r2SCAN run on PtNi2CoFe2 in P4/mmm finished: bulk modulus = 206 GPa
HSE06 run on AlBO3 in C2/m finished: calculated band gap = 8.3 eV
r2SCAN run on Ir2RuW in Cmcm finished: formation energy = -0.4 eV per atom
r2SCAN run on In3Rh2Co6Ti4Ge in R-3m finished: bulk modulus = 152 GPa
r2SCAN run on ZrCu3 in C2/m, no spin finished: density = 8.27 g/cm³, cohesive energy = 4.49 eV/atom, states at Fermi level = 0.51 per eV per atom
r2SCAN+rVV10 run on Mo3NiTe4 in P-1 finished: magnetic moment = 0.0 μB per atom
r2SCAN+U run on AuNi2F6 in P21/c finished: largest altermagnetic splitting = 0.14 eV, mean altermagnetic splitting = 0.037 eV, lead of the best altermagnetic order over the best other = 1.9 meV per magnetic atom
r2SCAN run on VHfO4 in I41/a finished: volume = 10 Å³ per atom
r2SCAN+U run on In2BeO4 in Pnma, no spin finished: calculated band gap = 2.6 eV
r2SCAN+rVV10 run on Mg2(CH2O2N)(BO3) in C2 finished: formation energy = -1.9 eV per atom
r2SCAN run on PrCs3N2 in P-421m finished: density = 2.59 g/cm³, energy above competing phases = 61 meV/atom, states at Fermi level = 0.68 per eV per atom
r2SCAN+rVV10 run on 1T-CoSe2 finished: density = 6.77 g/cm³, cohesive energy = 3.77 eV/atom, states at Fermi level = 0.547 per eV per atom; vs observed: CoSe2 (Pa-3): density 7.1618 g/cm³ (300 K)
r2SCAN run on ZnBi2O6 in P42/mnm finished: density = 8.35 g/cm³, energy above competing phases = 48 meV/atom, cohesive energy = 3.62 eV/atom
r2SCAN run on Fe4V2Si5 in Ibam finished: density = 6.00 g/cm³, energy above competing phases = 10 meV/atom, cohesive energy = 5.03 eV/atom, states at Fermi level = 0.48 per eV per atom
r2SCAN run on PdAgGa2 in F-43m finished: volume = 16 Å³ per atom
r2SCAN+rVV10 run on ZnSnSiO5 in Pnma finished: magnetic moment = 0.0 μB per atom